According to r2SCAN+D3(BJ), In4Sb2Te9 (space group C2/m) has an E_form of -0.30 eV/atom.

According to PET-OMat-S (machine-learned potential), the point defect B_Ge in orthorhombic ZnGePAs (space group I212121) (substituted fraction x = 1/8) has an energy of substitution of 0.71 eV.

At the TASK level, InGa2As3 (space group Pmm2) shows a calculated widest band gap in the vicinity of the Fermi level of 0.987 eV and a calculated energy of the lowest unoccupied state relative to the highest occupied state of 0.987 eV.

At the DFT (r2SCAN) level, the (110) face of cubic HfNH (space group F-43m) (5.2-Å-thick slab) shows an E_surf of 1.72 J m⁻².

According to PET-OMAD-S (machine-learned potential), the neutral point defect Ti_Nb (site 1 of 3) in monoclinic Nb3Ti4 (space group P21/m) (supercell of 28 atoms, under niobium-rich conditions) has an E_form of -0.02 eV.

According to DFT (r2SCAN), the (101) face of tetragonal Pd4Te (space group P-421c) (7.9-Å-thick slab) has a work function φ of 4.40 eV.

At the DFT-PBEsol level, tetragonal Ir2ZrHfSb2 (space group P-42m) shows a DOS within ~0.4 eV of EF of 0.309 states/eV per atom, an isotropic shear modulus μ (Hill approximation) of 65.12 GPa, a Hill-averaged Young's modulus of 171.1 GPa, a C11 of 251.6 GPa, a C12 of 107.0 GPa and a C13 of 105.9 GPa.

At the MS-PBEl level, a thin film exposing the (001) face of Co2Zr2Sc3 (film thickness ~15 Å, plane indexed on the ordered lattice, Lu replacing the outermost Sc atoms) shows a DOS within ~0.2 eV of EF of 1.243 states/eV per atom.

According to r2SCAN+D3(BJ)-ATM, the (100) face of tetragonal ZnBe3O4 (space group I-42m) (10.0-Å-thick slab) has a calculated bandgap energy of 0.86 eV.

According to r2SCAN+rVV10, Cu substituting for Mn in Mn4Al13Si4 (space group I-4m2) (1 in 8) (remark: doubtful: the cells may be in different spin or electronic states, so their differences needn't come from the stated change) has a net spin magnetic moment per cell of 8.386 Bohr magnetons and a highest spin magnetic moment among all atomic sites of 1.601 Bohr magnetons.

At the HSE12s level, the (010) face of monoclinic AlAgSr2 (space group P21/m) (7.0-Å-thick slab) shows a work function φ of 2.83 eV.

According to r2SCAN+D3(BJ)+SOC, the (001) surface of VPd (space group P4/nmm) (17.8 Å film) has a calculated bandgap energy of 0.00 eV.

According to DFT (r2SCAN), the neutral point defect V_In in tetragonal In4Pd2Rh (space group I4/mmm) (28-atom simulation cell) has a DOS within ~0.4 eV of EF of 0.445 states/eV per atom.

According to hybrid DFT (HSE06), the point defect P_C (next to 1 H) in monoclinic ZnC4H2O4 (space group C2/c) (substituted fraction x = 1/16) (remark: doubtful: it includes the strain energy of another functional's geometry) has an energy of substitution of 1.34 eV.

According to hybrid DFT (HSE06), the (010) face of orthorhombic Ga8Cu3Pd2 (space group Cmmm) (18.4-Å-thick slab) (remark: doubtful) has a DOS within ~0.2 eV of EF of 0.227 states/eV per atom.

According to PBE0, the neutral point defect Te_Zn (site 2 of 3) in rhombohedral Zn3Cd4S5Te2 (space group R3m) (42-atom simulation cell) has a calculated widest band gap in the vicinity of the Fermi level of 1.263 eV and a calculated energy of the lowest unoccupied state relative to the highest occupied state of 1.263 eV.

According to hybrid DFT (HSE06), the neutral point defect W_Mo (next to 6 Mo and 2 W) in tetragonal Mo8W (space group I4/mmm) (27-atom simulation cell) has a DOS within ~0.4 eV of EF of 0.468 states/eV per atom.

According to DFT (r2SCAN), the point defect P_N in tetragonal PtRhSr2N (space group P4/mmm) (substituted fraction x = 1/6) has a DOS within ~0.4 eV of EF of 0.364 states/eV per atom.

At the DFT (r2SCAN) level, the neutral point defect Zr_Al in L12 Al3Zr (space group Pm-3m) (supercell of 32 atoms, under aluminum-rich conditions) shows an E_form of 2.57 eV.

At the GAM level, the (110) face of tetragonal CoMn2V3 (space group P4/mmm) (8.1-Å-thick slab) (remark: doubtful) shows a work function φ of 4.40 eV.

According to PET-OMAD-S (machine-learned potential), tetragonal BiGaPt2Hf2 (space group I-42d) has a compression modulus of 139 GPa.

At the DFT (r2SCAN) level, triclinic In4RbKCs2O4 (space group P1) shows an E_form of -1.25 eV/atom.

According to DFT (LDA), the (11-20) face of rhombohedral Ge5SSe3Te (space group R3m) (5.9-Å-thick slab) has an electron affinity χ of 4.50 eV.

At the rVV10 level, a neutral Se interstitial in Mo2Re2S7Se (space group Pm) (24-atom cell) (remark: doubtful: the cells may differ in a second way, such as a distortion that only some of them made, so their differences needn't come from the stated change) shows a DOS within ~0.4 eV of EF of 0.385 states/eV per atom.